Simulation summary

Formula; Symmetry; System; Method; Remark; Result
Ta at the (11-22)[1-100] symmetric tilt grain boundary in hcp Ru; -; one solute atom per 0.95 nm²; DFT (r2SCAN); "only its sign was checked against measurements; the host has moments that may be an artifact"; "Rice-Wang change in the work of separation per solute atom (negative if embrittling) (solute left where the cleavage finds it) 0.20 eV; change in the work of separation per area (solute left where the cleavage finds it) 0.03 J/m²"
a-SiO2 with a surface OH coverage of 4.1 per nm²; -; "reaction [C5H9O2]* + Hf(NMe2)4 → NMe2* + [C5H9O2]Hf(NMe2)3 (Hf(NMe2)4 = tetrakis(dimethylamido)hafnium) at a full inhibitor layer of pivalic acid (bound by tBuCOOH + OH* → C5H9O2* + H2O; 2.8 per nm²), A = 1.45 nm² per cell"; HSE06-D3(BJ)//r2SCAN+rVV10; "not checked against measurements; one patch of a glass that a learned potential made; the slab has a lower form"; "reaction energy (from the separated reactants to the adsorbed products) -1.29 eV; reaction energy (from the separated reactants to the separated products) -0.17 eV"
gas-phase protolysis TiCpCl3 + CH3OH → Ti(CH3O)CpCl2 + HCl; -; -; transition-state theory with Eckart tunneling on PBE0-D3(BJ)//ωB97X-D3(BJ); the same calculation in ωB97M-V missed its lab check on rates; "log10 of the rate constant in cm³ molecule⁻¹ s⁻¹ (100 °C, high-pressure limit) -20.0; log10 of the rate constant in cm³ molecule⁻¹ s⁻¹ (200 °C, high-pressure limit) -19.1; log10 of the rate constant in cm³ molecule⁻¹ s⁻¹ (300 °C, high-pressure limit) -18.4; log10 of the rate constant in cm³ molecule⁻¹ s⁻¹ (400 °C, high-pressure limit) -18.0"
diamond cubic Si; -; Re_Si center, charge 0, spin 1/2, about D2d symmetry, nucleus: Si with 4 Si at 2.35 to 2.37 Å, 3.86 Å from the atom with the most spin, mean of 4 alike; PBEsol on HSE06 geometries; "another electronic state than HSE06's; not a gapped ground state in this method; the isotropic part lacks core polarization"; "isotropic ²⁹Si hyperfine coupling a -0.46 MHz; axial ²⁹Si hyperfine coupling b (A∥ = a + 2b) 0.17 MHz"
gas-phase reaction Al(EtCp)Cl2 → AlCl2 + EtCp; -; -; rev-vdW-DF2//PBE0-D3(BJ); not checked against measurements; reaction enthalpy at 298 K 302.0 kJ/mol
elementary step CH3NHC* + * → CH3NC* + H* on Mo(110); -; -; harmonic transition-state theory on optB88-vdW//rev-vdW-DF2; the same calculation in rev-vdW-DF2 missed its lab check on barriers; "log10 of the forward rate constant in s⁻¹ (200 °C) 3.6; log10 of the forward rate constant in s⁻¹ (300 °C) 5.3; log10 of the forward rate constant in s⁻¹ (400 °C) 6.5; log10 of the backward rate constant in s⁻¹ (300 °C, per site at unit coverages) -2.0"
reaction TaCp(CO)4(g) + 2 SiHCl3(g) + 9/2 H2(g) → TaSi2(s) + 5/2 C2H4(g) + 4 CO(g) + 6 HCl(g); -; -; ωB97M-V with measured sublimation enthalpies and rev-vdW-DF2's formation energy of the solid; this method missed its lab check; reaction enthalpy at 298 K 5.14 eV
Si3Ge (P-4m2) containing 1.5×10²¹ Te atoms/cm³ in place of 12.5% of the Ge atoms; -; long-range-ordered alloy, regularly spaced neutral dopants, constrained to the pristine r2SCAN cell, no SO coupling; TASK on r2SCAN geometries; "the same calculation in HSE06 missed its lab check; the Fermi level is uncertain; the sampled k-points may miss some valleys"; Fermi level above the valence band edge 1.299 eV
non-crystalline In–Ga–Zn oxide with [In]:[Ga]:[Zn] = 2:2:1; -; "Zn atom (neighbours O at 1.95, 1.97, 1.97 and 2.02 Å; nearest metal Ga at 2.94 Å), pristine, quenched model 7"; HSE06 ΔSCF on r2SCAN geometries; "not checked against measurements; a learned potential made the glass"; core-level Zn 2p binding-energy shift (relative to its element's mean in the defect-free film) -0.06 eV
GaF3 (bulk); R-3c; etch reaction GaF3(s) + H(Me2amd)(g) → GaF2(Me2amd)(g) + HF(g) (Me2amd = N,N'-dimethylacetamidinate); r2SCAN+rVV10; -; overall reaction energy per atom removed 2.19 eV
the reaction Ti(CH3CH(CH3)O)4* → Ti(CH3CH(CH3)O)3(CH3C(CH3)O)* + H* on Al-terminated Al3Ti(110); -; -; harmonic transition-state theory on optB88-vdW//rev-vdW-DF2; the same calculation in rev-vdW-DF2 missed its lab check on barriers; "log10 of the forward rate constant in s⁻¹ (200 °C) -3.3; log10 of the forward rate constant in s⁻¹ (300 °C) -0.3; log10 of the forward rate constant in s⁻¹ (400 °C) 1.7; log10 of the reaction probability per collision from the gas (300 °C) 0.0"
monoclinic ZrO2; -; Cu_Zr center, charge 0, spin 1/2, about C1 symmetry, nucleus: Zr with 7 O at 2.08 to 2.18 Å, 2.08 Å from the atom with the most spin; r2SCAN on HSE06 geometries; "hardly checked against measurements for such a metal; the isotropic part is numerically unsure by about 3 MHz; the isotropic part lacks core polarization; in a test radical the isotropic part was over 25% off the all-electron value"; isotropic ⁹¹Zr hyperfine coupling a 13.2 MHz